Calculated properties

r2SCAN meta-GGA gives monoclinic AlBiO$_2$ in C2/m a mean density of states in a window of roughly ±0.4 eV centred on E$_F$ of 0.128 states/eV per atom.
rev-vdW-DF2 gives MoTa5CN5 in P3m1 a mean density of states in a window of roughly ±0.4 eV centred on E$_F$ of 0.247 states/eV per atom.
WC predicts that trigonal HfNb$_2$V$_3$N$_6$ in P312 (remark: doubtful) has a mean density of states in a window of roughly ±0.4 eV centred on E$_F$ of 0.415 states/eV per atom, a spin polarisation in the vicinity of the Fermi level of -4.48 % and a maximum spin magnetic moment on a single atom of 0.785 μB.
r2SCAN meta-GGA gives trigonal SnGeSi$_4$ in P3m1 a mean density of states in a window of roughly ±0.4 eV centred on E$_F$ of 0.067 states/eV per atom.